Simulation summary

## Sr2AuCuP2 in P-6m2, No. 187
r2SCAN results
elastic stiffness coefficient c33: 94.92 GPa
elastic stiffness coefficient c44: 38.55 GPa
νH: 0.253
speed of sound (longitudinal, polycrystalline): 4.505 km/s
shear sound speed (polycrystalline): 2.593 km/s
elastic-constant Debye temperature TD: 305.8 K